| compound | case | method | remark | result |
|---|---|---|---|---|
| non-crystalline SiO2 carrying 4.1 OH per nm² of surface | surface O atom (bonded to Si, and to Si of the adsorbate; 0.4 Å below the adsorbate-free surface's top heavy atom) beside the adsorbed product of the step O-H* + SiMe2(NMe2)2 → O-SiMe2(NMe2)* + HNMe2, coverage 0.69 × 10¹⁴ cm⁻² | r2SCAN on r2SCAN+rVV10 geometries | one small patch, and a learned potential made the glass; the surface is metastable, as it has a lower form; the product may have lower forms | net Bader charge of the oxygen atom in the ground state -1.63 e; Bader charge of O with the core hole (hole charge included) -0.90 e |
| monoclinic HfO2(-111) hydroxylated to 2.3 bridged and 2.3 terminal OH groups/nm² | surface O atom (bonded to 3 Hf, and to Si of the adsorbate; 1.3 Å below the adsorbate-free surface's top heavy atom) beside the adsorbed product of the step O-H* + SiPh(OMe)3 → O-SiPh(OMe)2* + MeOH, coverage 0.76 × 10¹⁴ cm⁻² | r2SCAN on r2SCAN+rVV10 geometries | the product may have lower forms | net Bader charge of the oxygen atom in the ground state -1.46 e; Bader charge of O with the core hole (hole charge included) -0.88 e |
| Si(100)-(2×1), with one H on each dimer atom | O atom (in C4H9O; bonded to C, and to Si of the surface) of reacted butanal (turned into C4H9O (with H from the slab, on Si)), coverage 0.85 per nm² | r2SCAN on r2SCAN+rVV10 geometries | other products may be lower | net Bader charge of the oxygen atom in the ground state -1.39 e; Bader charge of O with the core hole (hole charge included) -0.81 e; extra electrons in the adsorbate's Bader volumes with the core hole relative to the ground state (overestimate of charge transfer) 0.21 |
| clean (100) surface of TiN | O atom (bonded to N, and to Ti of the surface) of intact adsorbed N2O, coverage 0.86 × 10¹⁴ cm⁻² | r2SCAN on r2SCAN+rVV10 geometries | at best metastable, as a reacted form is lower | net Bader charge of the oxygen atom in the ground state -0.67 e; Bader charge of O with the core hole (hole charge included) -0.45 e; extra electrons in the adsorbate's Bader volumes with the core hole relative to the ground state (overestimate of charge transfer) 0.64 |